Computed values

Mg2PbZnTe4 in Pm, on the lattice of Mg2HgZnTe4 by MN12-SX -> theoretical E_g 1.0 eV
Y4GaAlN6 in C2/m, monoclinic by mBEEF -> hole effective mass m_h* harmonically averaged over directions 0.562 m_0
MgHgGe2P4 in I-4, tetragonal by PBEsol -> volume 22 Å^3/atom
C12H24MnN6O2S4 in P21/c, monoclinic, at 2 GPa by rVV10 -> lowest zone-centre optic mode frequency (negative when imaginary) 42.69 cm⁻¹
CdPb4Te2Se3 in Cm, monoclinic by MGGAC (remark: doubtful) -> hole effective mass m_h* harmonically averaged over directions 0.396 m_0
Pu4LaCo3 in I4/mcm by PBEsol (remark: doubtful) -> ΔE_f -0.1 eV per atom
C7H10O5 in P1, triclinic by GW (G₀W₀@r2SCAN) -> theoretical E_g 8.5 eV
Sc2SnSb in Cmcm by HSE06 -> bulk modulus 73 GPa
Co3CuSe4S4 in C2/m, monoclinic, +4.5% shear strain between [010] and [100] by PBEsol -> theoretical E_g 0.0 eV
TlGaF6 in R-3 by GW (G₀W₀@HSE06) -> theoretical E_g 6.9 eV
BaAu3Cu2 in P6/mmm by HSE06 -> lowest zone-centre optic mode frequency (negative when imaginary) 60.27 cm⁻¹
Al4Bi2SeS in I-4m2, tetragonal by PBEsol -> ΔE_f -0.2 eV per atom